## K3AgPb2O6 [C2/m]
r2SCAN meta-GGA results
hole mass (at 13° from [10−1]): 1.6 m_e
hole mass (at 9° from [101]): 9.6 m_e
hole mass (along b): 18 m_e

## CuAlF5 [Immm]
r2SCAN meta-GGA results
distance to the next valence band of its spin: 0.68 eV

## Ba4Bi2N [I4/mmm]
r2SCAN+rVV10 results
sizes of spin moments (with spin-orbit coupling, N): 0.56 μB
net spin moment (with spin-orbit coupling): 0.58 μB per formula unit

## Ba2Ni5Si4 [C2/m]
r2SCAN meta-GGA results
states at the Fermi level per eV per atom of its element (Ba 5d): 0.46
states at the Fermi level per eV per atom of its element (Ni 3d): 0.46
states at the Fermi level per eV per atom of its element (Si 3p): 0.37

## K2Li4UO6 [P-3m1]
r2SCAN meta-GGA results
electron mass (in the ab plane): 9.2 m_e

## Ca4MgAl3 [Pbcm]
r2SCAN meta-GGA results
bulk modulus: 37 GPa

## ZrNb2Al4 [I4/mmm]
r2SCAN meta-GGA results
quadrupole coupling size (Nb): 65.3 MHz
highest NQR line (Nb): 10.9 MHz
field gradient Vzz (Al): -3.11 ×10²¹ V/m²
field gradient's asymmetry (Al): 0.04
quadrupole coupling size (Al): 11.0 MHz
highest NQR line (Al): 3.30 MHz

## Hf2CrIr [Fm-3m]
r2SCAN meta-GGA results
electrons per atom (filled shells, Hf 5d): 3.0
band centre from the Fermi level (filled shells, Hf 5d): -2.66 eV
electrons per atom (filled shells, Cr 3d): 5.2
band centre from the Fermi level (filled shells, Cr 3d): -1.38 eV
electrons per atom (filled shells, Ir 5d): 7.8
band centre from the Fermi level (filled shells, Ir 5d): -3.73 eV

## TiNb14Sn [P4/mmm]
r2SCAN meta-GGA results
mean Bader charge (Ti): 0.96 e
mean Bader charge (Nb): 0.00 e
mean Bader charge (Sn): -0.96 e

## BiZnCrO5 [P21/c]
HSE06 hybrid DFT results
theoretical band gap: 1.98 eV

## HfFeCoSn [F-43m]
r2SCAN meta-GGA results
states at Fermi level with spin-orbit coupling: 0.30 per eV per atom

## HfPd2 [I4/mmm]
r2SCAN meta-GGA results
plasma frequency: 4.82 eV
rms Fermi velocity: 5.04 ×10⁵ m/s
resistivity times mean free path: 11.8 ×10⁻¹⁶ Ω m²
lowest plasma frequency: 4.03 eV
highest plasma frequency: 5.18 eV
resistivity times mean free path along best axis: 10.6 ×10⁻¹⁶ Ω m²

## MnTiO3 [Pnma]
r2SCAN+U results
bulk over shear modulus: 1.97
longitudinal sound speed: 8.43 km/s
transverse sound speed: 4.64 km/s
mean sound speed: 5.17 km/s
Debye temperature: 707 K
minimum lattice thermal conductivity: 2.1 W/(m K)

## Y8Ge3Te4Se [R-3m]
r2SCAN+rVV10 results
electrons per atom (filled shells, Te 5s): 1.6
band centre from the Fermi level (filled shells, Te 5s): -12.37 eV
electrons per atom (filled shells, Te 5p): 4.6
band centre from the Fermi level (filled shells, Te 5p): -4.00 eV
electrons per atom (filled shells, Se 4p): 4.6
band centre from the Fermi level (filled shells, Se 4p): -4.87 eV

## Ra2LaSbO6 [Fm-3m]
r2SCAN meta-GGA results
electron effective mass: 0.40 m_e

## PdPtAgSn [F-43m]
r2SCAN meta-GGA results
unscreened plasma energy of free electrons: 7.51 eV
plasmonic quality −ε1/ε2 at 633 nm: 0.80
sunlight absorbed by an opaque piece: 30 %
daylight through a 10 nm film: 49 %
mean interband ε2 from 800 to 2500 nm: 13

## VFeIrPt [Pmmm]
r2SCAN meta-GGA results
permittivity at 633 nm (ε1): 9.8
permittivity at 633 nm (ε2): 46

## MgTi2Co2 [P4/mbm]
r2SCAN + SOC results
magnetic anisotropy constant: 0.18 MJ/m³
magnetic anisotropy energy: 0.040 meV per magnetic atom

## La2IrCl [R-3m], 193Ir Mössbauer spectrum
r2SCAN+rVV10 results
isomer shift against Ir metal (Ir): 3.79 mm/s

## K3Na2TcO6 [C2/m]
r2SCAN shifted to the HSE06 gap results
refractive index at long wavelengths: 2.13
electronic permittivity: 4.53
refractive index at 589 nm: 2.32
birefringence at long wavelengths: 0.009
birefringence at 589 nm: 0.016
Abbe number: 6.4

## ordered Ba0.5Ca0.5AgAs [P-3m1]
HSE06 hybrid DFT results
theoretical band gap: 0.58 eV

## RbLi2BN2 [I4/mmm]
HSE06 hybrid DFT results
theoretical band gap: 4.45 eV

## LaBO3 [R3m]
r2SCAN meta-GGA results
theoretical least direct gap: 4.83 eV

## Y(SeO3)F [P-1]
HSE06 hybrid DFT results
theoretical least direct gap: 5.77 eV
theoretical band gap with spin-orbit coupling: 5.69 eV

## UPuFeRu [F-43m]
r2SCAN meta-GGA results
permittivity at 633 nm (ε1): 2.1
permittivity at 633 nm (ε2): 51

## NaFe2Mo3O12 [P-1]
r2SCAN+U results
largest spin moment within a sphere: 3.99 μB

## spinel MnGa2O4
HSE06 hybrid DFT results
theoretical least direct gap: 3.20 eV

## Bi2ZnO4 [P4_2/mbc]
r2SCAN meta-GGA results
formation energy: -1.34 eV/atom

## Cs2Na2IrO4 [C2/m]
r2SCAN meta-GGA results
electrons per atom (filled shells, Cs 5p): 5.9
band centre from the valence band top (filled shells, Cs 5p): -9.01 eV
electrons per atom (filled shells, Ir 5d): 6.6
band centre from the valence band top (filled shells, Ir 5d): -3.83 eV
electrons per atom (filled shells, O 2p): 5.1
band centre from the valence band top (filled shells, O 2p): -3.04 eV

## V2Ni6Cu [P4_2/mnm]
r2SCAN meta-GGA results
colour CIELAB (L*): 86
colour CIELAB (a*): -2
colour CIELAB (b*): -1
colour CIELAB (C*): 3

## Mg2MnAsO6 [P1]
r2SCAN+U results
distance to the next valence band of its spin: 0.75 eV

## Zr2AlSe [Cmcm]
r2SCAN meta-GGA results
mean interband ε2 from 800 to 2500 nm: 21